Q: What does LAK + Boltzmann transport give for (110) face of CsCl-type IrAl with an isolated Cl adatom in each surface cell (101 Å² surface cell) (remark: the same calculation in r2SCAN missed its lab check on pure metals; a wider cell would probably scatter more)?
A: The fraction of drift momentum lost in surface scattering, 1 - p (0 if specular) is 0.359, the resistivity size-effect coefficient per surface, Δρ × t, thick-film limit, average over current directions is 17.51 μΩ cm nm, the excess resistivity × film thickness per surface, thick-film limit, for current flow along [001] is 6.50 μΩ cm nm, the excess resistivity × film thickness per surface, thick-film limit, for current flow along [11̄0] is 28.87 μΩ cm nm, the diffuse scattering cross-section per defect, σ_diff is 7.4 Å² and the Δ(ρd) at 1 defect/nm², relative to the clean surface is 3.62 μΩ cm nm.

Q: What does transition-state theory on rev-vdW-DF2//r2SCAN+rVV10 give for tetrakis(ethylmethylamido)hafnium adsorbed on a full inhibitor layer of bis(dimethylamino)dimethylsilane (bound by SiMe2(NMe2)2 + H* → SiC4H12N* + C2H7N; 2.1 per nm²), less one molecule per cell, on amorphous SiO2 with 4.1 OH per nm² (1.45 nm² cell, gas at 10 Pa) (remark: not checked against measurements; one patch of a glass that a learned potential made; the reference layer relaxed to a lower form; the slab has a lower form; with estimated vibrations)?
A: The log10 of the equilibrium fractional coverage by the intact molecule at 250 °C, ignoring reactions is -9.3.

Q: What does HSE06 on r2SCAN geometries give for an O atom (bonded to 3 In and 1 Zn at 2.05 to 2.24 Å) in a-InGaZnO (In:Ga:Zn = 4:1:1) (defect-free, quenched sample 2) (remark: such values missed their lab check; a learned potential made the glass)?
A: The ¹⁷O quadrupolar coupling constant C_Q is 1.96 MHz.

Q: What does r2SCAN meta-GGA give for LiPdH in P4/mmm, tetragonal?
A: The a-axis lattice constant is 2.776 angstrom and the unit-cell parameter c is 3.931 angstrom.